Simulation summary

Within r2SCAN meta-GGA, interfacial S in the Cu(111)/TaN(111) coincidence cell (rocksalt TaN terminated by Ta) (site of lowest segregation energy, one solute atom per 0.72 nm², near-coincidence match of 13:9 surface cells, in-plane rotation 13.9°, misfit accommodated by straining TaN -2.3% and -2.3%) (remark: an idealized interface, with no sites tried inside the TaN; the partner has distorted) is found to have a shortest S-Cu distance from the solute of 2.26 Å, a shortest S-Ta distance from the solute of 2.41 Å, a Bader charge on the S solute atom of -0.90 e and a Voronoi cell volume of the S solute of 10.8 Å3.
The reaction H* + H* → H2(g) (recombinative desorption) at neighbouring atoms of two dimers in one row (Ge-H and Sn-H) on Ge(001)-(2×1) with no spectator adsorbates around the reaction site (2.56 nm² surface cell) was studied in r2SCAN+rVV10, where its zero-point energy difference between transition state and initial state equals -0.09 eV and its ΔE_ZPE of the reaction, with the products at infinite separation equals -0.10 eV.
Within LAK, Ca2In [Pnma] (crystal structure from r2SCAN, cell edges b, a, c in order of increasing length) is found to have a ρλ along the a axis at constant λ of 35.6 ×10⁻¹⁶ Ω m², a product of bulk resistivity and electron mean free path for current along b, with constant mean free path of 28.2 ×10⁻¹⁶ Ω m², a (ρ₀λ)_c, constant mean free path of 59.8 ×10⁻¹⁶ Ω m² and a ρ_0λ from the directionally averaged conductivity in the constant-mean-free-path approximation of 37.4 ×10⁻¹⁶ Ω m².
hydrogen transfer from adsorbed CH3NH to the Si-terminated (10-11) surface of hexagonal MoSi2 to form adsorbed CH2NH was studied in rev-vdW-DF2, where its length of the breaking C-H bond in the transition state equals 1.70 Å, its absolute value of the transition-state imaginary frequency, frozen slab equals 457 cm⁻¹, its net charge on the adsorbate at the saddle point (Bader partitioning) equals -0.93 e and its zero-point energy correction to the forward activation energy equals -0.18 eV.
the first-order saddle point on the gas-phase ligand-exchange pathway from ZrCl4 + SiH2Cl2 to ZrHCl3 + SiHCl3 (on the S = 0 spin surface) was studied in ωB97X-D3(BJ), where its imaginary frequency ν‡ (absolute value) equals 131 cm⁻¹, its additional inter-reactant Zr–Si bond distance equals 2.97 Å, its Zr–Si Mayer BO (additional inter-reactant bond) equals 0.21, its additional inter-reactant Zr–Cl bond distance equals 2.77 Å, its Zr–Cl Mayer BO (additional inter-reactant bond) equals 0.33 and its Hirshfeld charge of the first reactant fragment equals -0.07 e.
the gas-phase reaction [Al(vinyl)Cl2]2 → 2 Al(vinyl)Cl2 was studied in ωB97M-V//PBE0-D3(BJ) (remark: not checked against measurements), where its ΔH_diss at 298 K equals 120.5 kJ mol⁻¹, its free energy change ΔG for the reaction at 298 K, 1 bar equals 64 kJ mol⁻¹, its free energy change ΔG for the reaction at 500 K, 1 bar equals 24 kJ mol⁻¹ and its free energy change ΔG for the reaction at 700 K, 1 bar equals -16 kJ mol⁻¹.
Within r2SCAN-D4//ωB97X-D3(BJ), the gas-phase dissociation Mg(iPr-amd)2 → Mg(iPr-amd) + iPr-amd (iPr-amd: N,N'-diisopropylacetamidinato) (remark: not checked against measurements) is found to have a bond cleavage energy at 0 K of 4.35 eV.
Within r2SCAN meta-GGA, Ir substituting for Al in wurtzite aluminium nitride (q = +2) is found to have an Ir off-centering distance d_off of 0.20 Å.
a Pca2_1 HfO2 (110) slab in vacuum (8 cation layers) (polarization along c, H2O adsorbed on both sides, 2 per side per 36 Å² surface cell) was studied in one-shot HSE06 on r2SCAN+rVV10 orbitals and geometries (remark: this method missed its lab check; sensitive to the arrangement of H; the k-mesh can miss a band edge), where its bulk-referenced ionization potential (average of the two surfaces) equals 7.52 eV.
a short-circuited W(110)/ZrO2(100)/W(110) capacitor with a tetragonal (P42/nmc) film (8 cation planes thick, clamped to the polar phase's lattice, pseudocubic indices, fourfold axis in the plane along the polar phase's long axis, bcc W strained to fit the film, abrupt single-domain model) was studied in TASK on r2SCAN+rVV10 geometries (remark: the same calculation in HSE06 missed its lab check), where its Φ_Bn averaged over both interfaces equals 1.14 eV and its (Φ_p,top + Φ_p,bottom)/2 equals 4.21 eV.
Within r2SCAN ΔSCF on r2SCAN+rVV10 geometries, an O atom (bonded to O and Ga of the surface) of adsorbed atomic O on amorphous InGaZnO4 with 6.9 OH per nm² (coverage 0.86 per nm²) (remark: its lab check passed, but had no case like this; one small patch, and a learned potential made the glass; the surface is metastable, as it has a lower form; a bond of the surface opens; less sure, as electrons probably drifted into a level that the hole pulls down) is found to have a BE(O 1s) relative to E_vac of the surface prior to adsorption (single-line experimental calibration) of 536.29 eV, an oxygen 1s core-electron binding energy shift (ΔCEBE) from the same level in the substrate of 1.75 eV and a final-state term of ΔE_B(O 1s) relative to the substrate peak of 0.76 eV.
Within PBE0-D3(BJ)//ωB97X-D3(BJ), the gas-phase dissociative ionization e⁻ + RhCp(CO)(py) → RhCp(py) + CO⁺ + 2 e⁻ (py: pyridine) (remark: not checked against measurements) is found to have a reaction threshold energy from thermochemistry at 0 K of 15.47 eV.